Simulation summary

CsNbI6 (R-3m) | r2SCAN (remark: doubtful) | orientationally averaged electronic relative permittivity εr,∞: 5.734 | mean long-wavelength refractive index: 2.395
BaSrMg2 (P4/mmm) | MACE-MPA-0 (machine-learned potential) | enthalpy of formation: -0.05 eV/atom
SrCu2O2 (I4_1/amd), under uniaxial strain of -1% in the [001] direction | r2SCAN | theoretical smallest valence-to-conduction band gap at the same k-point: 2.170 eV [expt.: unstrained SrCu2O2 (tetragonal, I41/amd): optical gap = 3.3 eV (direct, approximate)]
V3Cr2W7 (Immm), under biaxial strain of +3.6% in the (100) plane | PET-OMAD-S (machine-learned potential) | E(ε) − E(0): 39.04 meV per atom | mean in-plane stress σ∥ (positive = tensile): 11.75 GPa
LiBeAs (P63/mmc) | RPA@r2SCAN | enthalpy of formation: -0.56 eV/atom
InAl5Sb6 (R3) | PBEsol (remark: without LO-TO splitting) | top zone-centre optical mode: 314 cm-1
MgCaO2 (R-3m), under biaxial strain of -1.6% in the (0001) plane | r2SCAN | V/N: 11.2 Å³/atom
Cs2ZrBr5Cl (Cm) | PBEsol | arithmetic mean of the Voigt and Reuss shear moduli: 5.37 GPa | Hill-averaged Young's modulus: 13.92 GPa | frequency of the highest optical mode at Γ in the computed cell: 293.8 cm-1 | mixing energy relative to Cs2ZrCl6 and Cs2ZrBr6 in the P-3m1 structure: 1.909 meV per atom | Voigt-Reuss-Hill Poisson ratio ν_VRH: 0.296 | longitudinal wave speed cL in a polycrystal: 2.078 km/s
La2YTl3Se6 (C2/m) | MS-B86bl | conduction-band effective mass: 0.75 m₀
BaS2 (barium disulfide) (I4/mmm) | PBEsol (remark: doubtful) | hole eff. mass (directional harmonic avg.): 1.009 m₀
NaCaLuH6 (P-6), at 5 GPa | HSE06 | theoretical bandgap energy: 4.26 eV
Zn6HfO8 (Fm-3m) | HLE16 | orientationally averaged electronic relative permittivity εr,∞: 3.828 | mean long-wavelength refractive index: 1.957 | birefringence n∥ − n⊥ relative to the optic axis: 0.000
LaIr2SiAs (I4mm) | r2SCAN | ρ0λ along c: 15.29 10⁻¹⁶ Ω m²
Ge3Si (R3m), under biaxial strain of +2% in the (0001) plane | evGW0@r2SCAN | theoretical bandgap energy: 0.64 eV
LuScS2BrCl (Pmm2) | HSE06+D3 | lowest optical phonon frequency at Γ (imaginary shown as negative): 57.36 cm-1
V5RuSi2 (P-4m2) | PBEsol | second-order elastic constant C33: 469.2 GPa | second-order elastic constant C44: 126.9 GPa | Voigt-Reuss-Hill Poisson ratio ν_VRH: 0.251 | longitudinal wave speed cL in a polycrystal: 7.790 km/s | isotropic aggregate VS: 4.491 km/s | Debye temperature derived from elastic moduli: 639.7 K
VFe4AlSn2 (R-3m) | PET-OMat-S (machine-learned potential) | incompressibility: 183 GPa
CaAg2SiSTe3 (Cm) | PBEsol | theoretical bandgap energy: 1.09 eV
HfSiO4 (P-421m) | LDA | theoretical smallest valence-to-conduction band gap at the same k-point: 2.765 eV
Sr2PoS (P4/mmm) | PBEsol+SOC | theoretical bandgap energy: 0.97 eV
VSCl (C2/m) | HSE06+D3(BJ) (remark: doubtful: the run may have ended in a false, metastable or unconverged electronic or spin state) | theoretical bandgap energy: 0.00 eV
BaSrRu4Ge2AsP (Amm2) | HSE06 | V/N: 19.7 Å³/atom
CsLiZnS2 (I-4m2) | r2SCAN | crystal density: 3.865 g/cm3 | mean nearest-neighbour distance: 2.647 Å | a: 4.044 Å | lattice parameter c: 14.15 Å | mean S-site bond distance (CN = 4): 2.400 Å
PdNb2S4Se2 (C2/m), under uniaxial strain of -0.5% in the [010] direction | rVV10 | V/N: 20.8 Å³/atom